| compound | case | functional | remark | result |
|---|---|---|---|---|
| clean (110) facet of W | inhibitor layer of CF3C2H4SH (bound by CF3C2H4SH → C3H4SF3* + ½ H2), supercell area of 1.48 nm² | r2SCAN+rVV10 | this method missed its lab check on layers' densities and losses; its electronic state is in doubt | saturation coverage, until sites run out or further molecules gain over 2.0 eV less than the first 6.1 molecules per nm² |
| gaseous VOBr3⁺ | doublet, cation of: tribromooxovanadium | ωB97X-D3(BJ) | - | Hirshfeld partial charge on vanadium 0.49 e; Hirshfeld partial charge on oxygen -0.14 e; lowest Hirshfeld partial charge on any Br atom 0.14 e; most positive Br net atomic charge by Hirshfeld partitioning 0.25 e; Hirshfeld spin population on the V atom -0.09; Hirshfeld spin population on the O atom 0.01 |